First-principles data

| crystal | system | functional | remark | result |
|---|---|---|---|---|
| OH-terminated SiO2(101) (α-cristobalite, single silanols, 4.9 OH nm⁻²) | etch step (*O)2SiF2 + CH2F2(g) → (*O)SiF3 + *OCH2F (CH2F2 breaking the Si-O back bond; once the site has reacted with 1 HF), lateral cell size: 1.63 nm² | r²SCAN+rVV10 | - | ΔE_ZPE, adsorbed reactant to TS -0.05 eV; zero-point correction to the barrier measured from the separated reactants -0.03 eV; ΔZPE_ads (before reaction) 0.02 eV; vibrational zero-point correction to the product energy with respect to the infinitely separated reactants 0.07 eV |
| otherwise clean Si(001)-2×1, with its top two layers of Ge | reaction Cl* + H* → HCl(g) (recombinative desorption) at neighbouring atoms of two dimers in one row (Ge-Cl and Ge-H), 2.36 nm² cell | r²SCAN+rVV10 | - | E_ZPE(TS) − E_ZPE(initial state) -0.06 eV |
| adsorbate-free Si0.75Ge0.25(001)-(2×1) with its in-plane lattice constrained to that of Si (−1.0%) | reaction PH3(g) → PH2* + H* (dissociative adsorption) at the two atoms of one dimer (bare Ge and bare Ge), 2.36 nm² simulation cell | r²SCAN+rVV10 | one random arrangement of the alloy; the adsorbed state is at another site | change in activation energy on including ZPE, with the adsorbed state as the initial state -0.11 eV; ΔE_ZPE of adsorption, prior to reaction 0.09 eV |
| slab of Si(111) whose top-layer atoms are each capped with one H | etch step (*Si)3Si• + CH2F2(g) → (*Si)3SiF + CH2F(g) (the dangling bond taking F from CH2F2), lateral cell size: 1.15 nm² | r²SCAN+rVV10 | - | ΔE_ZPE, adsorbed reactant to TS -0.08 eV; zero-point correction to the barrier measured from the separated reactants -0.07 eV; ΔZPE_ads (before reaction) 0.01 eV; ΔE_ZPE (separated reactants → separated products) -0.15 eV |
| W(110) surface, no adsorbates or surface termination groups | reaction N2H4 → NH2* + NH2* (dissociative adsorption), 1.13 nm² simulation cell | r²SCAN+rVV10 | - | change in activation energy on including ZPE, with the adsorbed state as the initial state -0.11 eV; difference in zero-point energy between the transition state and the separated reactants -0.03 eV; ΔE_ZPE of adsorption, prior to reaction 0.09 eV; ΔE_ZPE of the product state, referenced to the separated reactants -0.04 eV |
| otherwise clean Ge(001) surface in its 2×1 reconstruction under −3.0% in-plane strain | reaction H* + H* → H2(g) (recombinative desorption) at the two atoms of one dimer (Ge-H and Ge-H), 2.41 nm² simulation cell | r²SCAN+rVV10 | other bonds change too; the surface rearranged as it relaxed | E_ZPE(TS) − E_ZPE(initial state) -0.11 eV; ZPE contribution to the reaction energy, taken to the separated products -0.13 eV |
| GaN(0001) with co-adsorbed H on surrounding sites | reaction CH3* + H* → CH4(g) (recombinative desorption) at two neighbouring top atoms (B-CH3 and Ga-H), 75% H coverage of the top-layer atoms, lateral cell area 1.05 nm² | r²SCAN+rVV10 | - | zero-point correction to the activation barrier (from an intermediate) -0.08 eV; ZPE contribution to the reaction energy, taken to the separated products -0.01 eV |
| hydroxylated β-Ga2O3(010) surface (5.8 terminal OH nm⁻², 5.8 bridging OH nm⁻²) | reaction O-H* + Sn(tBu)(NMe2)3 → O-Sn(tBu)(NMe2)2* + HNMe2 (first ligand exchange), 1.37 nm² simulation cell | r²SCAN+rVV10 | other bonds change too | change in activation energy on including ZPE, with the adsorbed state as the initial state -0.05 eV; difference in zero-point energy between the transition state and the separated reactants -0.02 eV; ZPE(separated products) − ZPE(separated reactants) 0.01 eV |
| adsorbate-free Si0.25Ge0.75(001)-(2×1) with its in-plane lattice constrained to that of Si (−3.0%) | reaction BH3(g) → BH2* + H* (dissociative adsorption) at the two atoms of one dimer (bare Si and bare Si), 2.36 nm² simulation cell | r²SCAN+rVV10 | one random arrangement of the alloy | change in activation energy on including ZPE, with the adsorbed state as the initial state -0.05 eV; difference in zero-point energy between the transition state and the separated reactants 0.05 eV; ΔE_ZPE of adsorption, prior to reaction 0.10 eV; ΔE_ZPE of the product state, referenced to the separated reactants 0.07 eV |
| otherwise H-covered 4H-SiC(0001) with bilayer steps | reaction SiF4(g) → SiF3* + F* (dissociative adsorption; SiF3 goes to the C atom and F to the Si atom) at an atom of a step's edge and a top atom bonded to it (bare C and bare Si), 2.62 nm² cell | r²SCAN+rVV10 | - | change in activation energy on including ZPE, with the adsorbed state as the initial state 0.00 eV; difference in zero-point energy between the transition state and the separated reactants 0.02 eV; ΔE_ZPE of adsorption, prior to reaction 0.02 eV; ΔE_ZPE of the product state, referenced to the separated reactants 0.06 eV |
| amorphous Si3N4 with 4.3 NH2 and 4.3 NH per nm² | etch step (*N)3SiF + HF(g) + NH3(g) → (*N)2SiF2 + *NH + NH3(g) (HF breaking the Si-N back bond, with NH3 as the proton's relay), at the Si that starts bonded to F at 1.60, N at 1.73, N at 1.76 and N at 1.78 Å, whose 1.73 Å bond breaks, 1.16 nm² cell | r²SCAN+rVV10 | one patch of a glass that a learned potential made; one site of one small amorphous model; other bonds change too; the surface is metastable, as it has a lower form | ΔE_ZPE, adsorbed reactant to TS 0.02 eV; zero-point correction to the barrier measured from the separated reactants 0.17 eV |
| clean β2(2×4)-reconstructed GaAs(001) | reaction H2S(g) → SH* + H* (dissociative adsorption) at the two atoms of one dimer (bare As and bare As), dimer in the top layer, surface cell of 2.55 nm² | r²SCAN+rVV10 | the saddle may be that of another motion | zero-point correction to the activation barrier (from an intermediate) -0.01 eV; difference in zero-point energy between the transition state and the separated reactants 0.04 eV |
| H-terminated Si(001)-(2×1) except at the reaction site | reaction SiHCl3(g) → SiHCl2* + Cl* (dissociative adsorption; SiHCl2 goes to the Sn atom and Cl to the Si atom) at the two atoms of one dimer (bare Si and bare Sn), 2.36 nm² simulation cell | r²SCAN+rVV10 | - | change in activation energy on including ZPE, with the adsorbed state as the initial state -0.01 eV; difference in zero-point energy between the transition state and the separated reactants 0.00 eV; ΔE_ZPE of adsorption, prior to reaction 0.01 eV; ΔE_ZPE of the product state, referenced to the separated reactants 0.02 eV |
| fluorinated bixbyite In2O3(111) with 3.4 F/nm² | ligand transfer F* + Al(CH3)3 → CH3* + AlF(CH3)2, which hands CH3 to a top In atom (originally bonded to 3 O and 3 F), in-plane supercell area: 1.78 nm2 | r²SCAN+rVV10 | - | ZPE(TS) − ZPE(adsorbed state) 0.03 eV; ΔZPE‡ (separated reactants → TS) 0.06 eV; zero-point vibrational energy correction to the adsorption energy before reaction 0.03 eV; ZPVE correction to ΔE_rxn (separated products relative to separated reactants) 0.01 eV |
| clean Si(001)-2x1 with its in-plane lattice constant changed by +3.0% | reaction Ga (second layer) + Si (top layer) → Ga (top layer) + Si (second layer) (direct exchange between the top two layers; the two bonded atoms swap places directly, with no adatom or vacancy to help), 2.51 nm² simulation cell | r²SCAN+rVV10 | a bare dimer is flat rather than buckled in some state; a structure isn't fully relaxed; its electronic state is in doubt; on this stretched face a flat dimer may be lower; other bonds change too | E_ZPE(TS) − E_ZPE(initial state) -0.04 eV |